DFT results

## clean Cu(111), reaction [C4H7O2]* + Ru(tmm)(CO)3 → [C4H7O2]Ru(tmm)(CO)2* + CO (Ru(tmm)(CO)3 = tricarbonyl(trimethylenemethane)ruthenium) at a full inhibitor layer of butanoic acid (bound by nPrCOOH → C4H7O2* + ½ H2; 6.1 per nm²), cell footprint 1.48 nm²
optB88-vdW//r²SCAN+rVV10 results
remark: not checked against measurements; from a constrained structure, not a true saddle
energy of the transition state with respect to the separated reactants: 3.73 eV
transition-state energy relative to the adsorbed state: 4.26 eV

## Ru(0001) with a (2×2) overlayer of 0.25 ML O in hcp hollow sites, reaction Hf(OtBu)4 → C16H35HfO4* + H* (by C-H scission, on the surface's metal atoms; Hf(OtBu)4 = tetrakis(tert-butoxo)hafnium), cell footprint 1.76 nm²
r²SCAN+rVV10 results
Bader charge of the reacting Ru atom at the transition state: 0.11 e
Bader charge of the reacting C atom at the transition state: -0.19 e
Bader charge of the reacting H atom at the transition state: -0.03 e

## hydroxyl-covered (-111) face of monoclinic-phase HfO2 with 2.3 singly coordinated and 2.3 bridging OH species per nm², reaction [C6H5N]H* + Ru(EtCp)2 → [C6H5N]Ru(EtCp)* + EtCpH (Ru(EtCp)2 = bis(ethylcyclopentadienyl)ruthenium) at a full inhibitor layer of aniline (bound by aniline + OH* → C6H6N* + H2O; 4.6 per nm²), cell footprint 1.31 nm²
r²SCAN+rVV10 results
remark: not checked against measurements; from a constrained structure, not a true saddle
energy of the transition state with respect to the separated reactants: 9.92 eV
transition-state energy relative to the adsorbed state: 10.55 eV

## TiN(100) (clean surface), reaction Mo(cht)(CO)3 → Mo(cht)(CO)2* + CO* (Mo(cht)(CO)3 = tricarbonyl(cycloheptatriene)molybdenum) at a full inhibitor layer of acetylacetone (enol) (bound by Hacac → C5H7O2* + ½ H2; 3.4 per nm²), surface cell area 1.78 nm², p = 10 Pa
transition-state theory on optB88-vdW//r²SCAN+rVV10 results
remark: not checked against measurements; from a constrained structure, not a true saddle; its electronic state is in doubt; the final products' energy is unknown; with estimated vibrations
log10 of the net rate per site in s⁻¹ at 150 °C, ignoring competing reactions: -46.9
log10 of the net rate per site in s⁻¹ at 250 °C, ignoring competing reactions: -38.6
log10 of the net rate per site in s⁻¹ at 350 °C, ignoring competing reactions: -32.9